{"compound": "Sc2SiTe", "space_group": "Cmcm", "method": "r2SCAN meta-GGA", "bulk modulus [GPa]": 49}